When Y3CuGeS7 [P63] is calculated with r²SCAN, the electronic permittivity by r2SCAN is 7.06.
We ran r²SCAN on PbMg2O4 [P4122] and found that its electronic permittivity by r2SCAN is 3.91.